First-principles data

[r2SCAN+rVV10] α-cristobalite SiO2(101) with 4.9 single silanols per nm², band of the Si-O stretch of OH bonded to Hf and Si (one mode per cell) at the reacting site before the step O-HfCl3* + H2O → O-HfCl2(OH)* + HCl (earlier: HfCl4 binds at O-H and loses Cl as HCl), 1.6 nm² cell (remark: such values missed their lab check in r2SCAN+rVV10; less sure, as it couples to atoms that were held): harmonic wavenumber = 829 cm^-1, harmonic frequency with H replaced by D = 809 cm^-1